DFT results

Task: estimate the ωB97X-D3(BJ) result for the gas-phase ligand exchange PtF6 + BH3 → PtHF5 + BH2F.
Answer: first reactant's reacting Pt–F bond length 1.82 Å, MBO(Pt–F) for the reacting bond in the first reactant 0.93, Pt partial charge in the first reactant (Hirshfeld scheme) 1.05 e, B–H bond length (reacting bond, second reactant) 1.20 Å, Mayer bond index for the B-H bond that reacts in the second reactant 0.98 and Hirshfeld (stockholder) charge of boron in the second reactant 0.18 e